First-principles data

tin in copper at −1.5 GPa and 330 °C
functional: our DFT code (LDA)
remark: positive pressure is hydrostatic tension
solute–vacancy binding energy: 0.465 eV
solute relaxation volume Ω_rel: 10.2 Å3
activation energy of diffusion of the solute: 1.86 eV
log₁₀ solute diffusivity (cm²/s): -17.58

Sb in Ag at 430 °C and −1.5 GPa
functional: PBEsol
remark: positive pressure is hydrostatic tension
solute–vacancy binding energy: 0.231 eV
activation energy for vacancy–solute exchange: 0.525 eV
attempt frequency ν_0: 2.10 THz

Tl in Cu at 325 °C
functional: VASP (PBE)
solute–vacancy binding energy: 0.387 eV
activation energy for vacancy–solute exchange: 0.159 eV
solute relaxation volume Ω_rel: 13.7 Å3
log₁₀ solute diffusivity (cm²/s): -14.32